DFT results

According to r2SCAN+rVV10, a surface Rh atom (bonded to H and 9 Rh, and to C of the adsorbate; 0.3 Å above the adsorbate-free surface's top heavy atom) beside the adsorbed product of the step C5H5* → C5H4* + H* (earlier: Cp is adsorbed alone) on bare Rh(111) (coverage 1.01 per nm²) (remark: the product may have lower forms) has a Rh–H bond length of 1.78 Å, a length of the shortest rhodium–rhodium bond of 2.69 Å, a largest bonded Rh–Rh distance of 2.90 Å and a Rh–C bond length to the adsorbate of 2.03 Å.